DFT results

At the transition-state theory on r²SCAN+rVV10 level, the reaction AlCl3 → AlCl2* + Cl* at a full inhibitor layer of aniline (bound by aniline → C6H6N* + ½ H2; 2.0 per nm²), less one molecule per cell, on bare tungsten(110) (in-plane cell area 1.48 nm², pressure of the gas 10 Pa) (remark: not checked against measurements; with estimated vibrations) shows a log10 of the frequency factor for reaction of the adsorbed molecule in s⁻¹ at 250 °C of 13.1 and a log k (base 10, k in s⁻¹) for the surface reaction from the adsorbed state at 250 °C of 12.3.

At the transition-state theory on r²SCAN+rVV10 level, the reaction Si(nBu)(OH)3 → C4H11O3Si* + H* (by C-H scission; Si(nBu)(OH)3 = butyltrihydroxysilane) on bare ruthenium(0001) (in-plane cell area 1.01 nm², pressure of the gas 10 Pa) (remark: this method missed its lab check on sticking probabilities; crowded by its periodic images; with estimated vibrations) shows a log10 of the frequency factor for reaction of the adsorbed molecule in s⁻¹ at 250 °C of 12.4 and a log k (base 10, k in s⁻¹) for the surface reaction from the adsorbed state at 250 °C of 9.5.

At the transition-state theory on r²SCAN+rVV10 level, the reaction [C2H2N3]* + Ru(EtCp)2 → EtCp* + [C2H2N3]Ru(EtCp) (Ru(EtCp)2 = bis(ethylcyclopentadienyl)ruthenium) at a full inhibitor layer of 1,2,4-triazole (bound by triazole + NH2* → C2H2N3* + NH3; 3.4 per nm²) on amorphous Si₃N₄, surface groups: 4.3 NH₂/nm² + 4.3 NH/nm² (in-plane cell area 1.16 nm², pressure of the gas 10 Pa) (remark: not checked against measurements; from a constrained structure, not a true saddle; its edge-sharing tetrahedra may be unusually reactive; one patch of a glass that a learned potential made; the slab has a lower form; with estimated vibrations) shows a log10 of the frequency factor for reaction of the adsorbed molecule in s⁻¹ at 250 °C of 12.9 and a log k (base 10, k in s⁻¹) for the surface reaction from the adsorbed state at 250 °C of -34.7.

At the transition-state theory on r²SCAN+rVV10 level, the reaction O-[C5H13O2Si]* + HfI4 → O-HfI3* + [C5H13O2Si]I at a full inhibitor layer of trimethoxy(propyl)silane (bound by Si(nPr)(OMe)3 + H* → SiC5H13O2* + CH4O; 2.8 per nm²), less one molecule per cell, on amorphous SiO₂ with 4.1×10¹⁴ OH/cm² (in-plane cell area 1.45 nm², pressure of the gas 10 Pa) (remark: not checked against measurements; one patch of a glass that a learned potential made; the slab has a lower form; with estimated vibrations) shows a log10 of the frequency factor for reaction of the adsorbed molecule in s⁻¹ at 250 °C of 13.1 and a log k (base 10, k in s⁻¹) for the surface reaction from the adsorbed state at 250 °C of -8.6.

According to transition-state theory on r²SCAN+rVV10, the reaction [C4H7O]* + Ru(tmm)(CO)3 → [C4H7O]Ru(tmm)(CO)2* + CO (Ru(tmm)(CO)3 = tricarbonyl(trimethylenemethane)ruthenium) at a full inhibitor layer of butanal (bound by butanal → C4H7O* + ½ H2; 5.9 per nm²), less one molecule per cell, on bare Mo(110) (1.54 nm² cell, gas at 10 Pa) (remark: not checked against measurements; from a constrained structure, not a true saddle; with estimated vibrations) has a log10 of the frequency factor for reaction of the adsorbed molecule in s⁻¹ at 250 °C of 10.6 and a log k (base 10, k in s⁻¹) for the surface reaction from the adsorbed state at 250 °C of -16.3.

According to transition-state theory on r²SCAN+rVV10, the reaction [C2F3O2]* + MoCl5 → Cl* + [C2F3O2]MoCl4* at a full inhibitor layer of CF3COOH (bound by CF3COOH → C2O2F3* + ½ H2; 5.6 per nm²), less one molecule per cell, on bare TiN(100) (1.78 nm² cell, gas at 10 Pa) (remark: not checked against measurements; from a constrained structure, not a true saddle; with estimated vibrations) has a log10 of the frequency factor for reaction of the adsorbed molecule in s⁻¹ at 400 °C of 10.8 and a log k (base 10, k in s⁻¹) for the surface reaction from the adsorbed state at 400 °C of -2.4.

At the transition-state theory on r²SCAN+rVV10 level, the reaction [C6H6N]* + MoCl5 → Cl* + [C6H6N]MoCl4 at a full inhibitor layer of aniline (bound by aniline + OH* → C6H6N* + H2O; 4.2 per nm²), less one molecule per cell, on amorphous HfO2 with 6.7 OH per nm² (1.19 nm² cell, gas at 10 Pa) (remark: not checked against measurements; one patch of a glass that a learned potential made; with estimated vibrations) shows a log10 of the frequency factor for reaction of the adsorbed molecule in s⁻¹ at 400 °C of 14.3 and a log k (base 10, k in s⁻¹) for the surface reaction from the adsorbed state at 400 °C of 6.2.

According to transition-state theory on r²SCAN+rVV10, the reaction HfCp(NMe2)3 → Hf(C5H5)(NMe2)2* + NMe2* (HfCp(NMe2)3 = (cyclopentadienyl)tris(dimethylamido)hafnium) at a full inhibitor layer of acetylacetone (enol) (bound by Hacac → C5H7O2* + ½ H2; 2.7 per nm²), less one molecule per cell, on bare Cu(111) (1.48 nm² cell, gas at 10 Pa) (remark: not checked against measurements; an unconfirmed saddle; the inhibitors move aside, over an unknown barrier; with estimated vibrations) has a log10 of the frequency factor for reaction of the adsorbed molecule in s⁻¹ at 250 °C of 9.8 and a log k (base 10, k in s⁻¹) for the surface reaction from the adsorbed state at 250 °C of -1.3.